Computed values

orthorhombic SrPtGa2Ge in No. 44 | r²SCAN | density 8.22 g/cm^3
Ni5Pt7 in C2/m | r²SCAN | density 16.8 g/cm^3
monoclinic Gd2V2O7 in No. 5 | r2SCAN+U | density 5.36 g/cm^3
W3Se2S4 in P-6m2 | r2SCAN+rVV10 | density 7.93 g/cm^3
monoclinic NaCoZr2F11 in No. 12 | r2SCAN+U | density 3.68 g/cm^3
Ba7Nb4MoO20 in P3m1 | r²SCAN | density 5.84 g/cm^3
monoclinic Sr2H3B5O11 in No. 5 | r²SCAN | density 3.27 g/cm^3
tetragonal TiNi14Zn in No. 123 | r²SCAN | density 8.91 g/cm^3
triclinic Bi17W3O34 in No. 1 | r2SCAN+U | density 8.90 g/cm^3
tetragonal Ag2AlSnS4 in No. 82 | r²SCAN (remark: elastically unstable) | density 4.27 g/cm^3
Hf4MoAl3 in P4/mmm | r²SCAN (remark: elastically unstable) | density 9.98 g/cm^3
trigonal Ti6O in No. 163 | r²SCAN (remark: elastically unstable) | density 4.73 g/cm^3
Ca2Pd4GeAs3 in P-4m2 | r²SCAN | density 7.04 g/cm^3
orthorhombic Ca2AgCoN2 in No. 47 | r²SCAN | density 4.72 g/cm^3
trigonal SnP3O9 in No. 149 | r²SCAN | density 2.78 g/cm^3
monoclinic PdAsO4 in No. 8 | r²SCAN (remark: elastically unstable) | density 6.17 g/cm^3